Crystal & Case & Functional & Remark & Lowest-energy charge state throughout the 4H-SiC gap [e] \\
\hline
O vacancy in the near-interface region of SiO$_2$ on polar-face 4H-SiC & SiO$_2$/4H-SiC interface #2 (C-face, (000$\bar{1}$)), 4.3 Å on the amorphous SiO$_2$ side, bonded to 2 Si & HISS & one site in one model; shallow levels aren't counted & 0.00 \\